Simulation summary

crystal	space group	theory	distance to the next valence band [eV]
Bi2Sn2RbCs	P3m1	r2SCAN+rVV10	0.59
NaK2OI	P4/mmm	r2SCAN+rVV10	0.00
C13H11ClO3S	P-1	r2SCAN+rVV10	0.15
BaLi2CsBr5	P4/mmm	r2SCAN+rVV10	0.00
AgRbCsP	Ama2	r2SCAN+rVV10	0.42
CdSb2	Pna21	r2SCAN+rVV10	0.00
rubidium hexatitanate	C2/m	DFT-r2SCAN	0.00
Ac2SeSF2	P-3m1	DFT-r2SCAN	0.00
Na4PrEr3S8	R-3m	DFT-r2SCAN	0.00
ZrCr2O8	Pmn21	DFT-r2SCAN	0.00
AcBa2SbO6	R-3	DFT-r2SCAN	0.00
ZnY2O4	C2/m	DFT-r2SCAN	0.21
SnS2	I-42d	r2SCAN+rVV10	0.08
MgCs2H4	Pnma	DFT-r2SCAN	0.00
Mg5CaS6	C2/m	DFT-r2SCAN	0.00
LiPdO2	P-1	DFT-r2SCAN	0.41